At the rMS-RPBEl level, the lutetium bismuth oxide LuBiO2 (space group #166) shows a calculated E_g of 0.0 eV.
According to HSE, the ytterbium nickel oxide YbNi2O4 (space group #12) (remark: 4f levels left out) has a calculated E_g of 0.0 eV.